Calculated properties

[r²SCAN+rVV10] V_O–NH complex near the a-SiO2/monolayer MoS2 interface, 1.8 Å into the amorphous SiO2 from interface 1 (remark: one site in one model; this method missed its lab check): d(N-H), q = 0 = 1.010 Å, harmonic-approximation N-H stretch wavenumber ν̃ at q = 0 = 3565 cm-1, anharmonically corrected N-H stretching frequency, q = 0 = 3411 cm-1, harmonic ν̃(N–D) for defect charge 0 = 2605 cm-1, anharmonic N-D stretch wavenumber at charge state 0 = 2523 cm-1